Computed values

Within AM05, rock-salt ZrN(1 1 0) (9.7 Å thin film) is found to have a density of electronic states g(E) within roughly 0.2 eV on either side of the Fermi level of 0.307 states/eV per atom.

RuNiSi4(1 0 1) in P4/mmm, tetragonal (12.7 Å thin film) was studied in PBE, where its density of electronic states g(E) within roughly 0.2 eV on either side of the Fermi level equals 0.322 states/eV per atom.

The (001) surface of TiCu2 in Cmcm (4.4 Å film) was studied in LDA (remark: doubtful: this method may have relaxed the cell to another structure than the given one), where its density of electronic states g(E) within roughly 0.2 eV on either side of the Fermi level equals 0.874 states/eV per atom.

Within PBEsol, PtCoOSe in R3m, rhombohedral (remark: doubtful) is found to have a density of electronic states g(E) within roughly 0.2 eV on either side of the Fermi level of 0.492 states/eV per atom.

WMo(1 0 0) in Cmmm, orthorhombic (9.4 Å thin film) was studied in optB86b-vdW, where its density of electronic states g(E) within roughly 0.2 eV on either side of the Fermi level equals 0.999 states/eV per atom.

Ni3Sn4(0 0 1) in C2/m, monoclinic (10.0 Å thin film) was studied in PBEsol, where its density of electronic states g(E) within roughly 0.2 eV on either side of the Fermi level equals 0.571 states/eV per atom.

A (001) film of Sr2CuO4 (about 12 Å thick (on the ordered crystal's own axes), with Ca for the outermost Sr) was studied in PBEsol (remark: doubtful), where its density of electronic states g(E) within roughly 0.2 eV on either side of the Fermi level equals 0.701 states/eV per atom.

Within r2SCAN+rVV10, an atomically thin sheet of CuSe in Pmmn, orthorhombic (N = 4 layers) is found to have a density of electronic states g(E) within roughly 0.2 eV on either side of the Fermi level of 0.419 states/eV per atom.

Within LDA, B27 TiSi(1 0 0) (16.3 Å thin film) is found to have a density of electronic states g(E) within roughly 0.2 eV on either side of the Fermi level of 0.541 states/eV per atom.

CoRu(0 0 1) in Cmcm, orthorhombic (11.7 Å thin film) was studied in r2SCAN+rVV10, where its density of electronic states g(E) within roughly 0.2 eV on either side of the Fermi level equals 1.255 states/eV per atom, its spin polarization P close to the Fermi level equals -7.10 % and its largest single-site spin moment (m_max) equals 1.856 Bohr magnetons.

Within r2SCAN, the (10-10) surface of Re2C in P63/mmc (5.0 Å film) is found to have a density of electronic states g(E) within roughly 0.2 eV on either side of the Fermi level of 0.632 states/eV per atom.

Within LDA, Mn2CdSi(1 1 0) in P4/mmm, tetragonal (7.7 Å thin film) is found to have a density of electronic states g(E) within roughly 0.2 eV on either side of the Fermi level of 0.749 states/eV per atom, a spin polarization P close to the Fermi level of -5.57 % and a largest single-site spin moment (m_max) of 2.511 Bohr magnetons.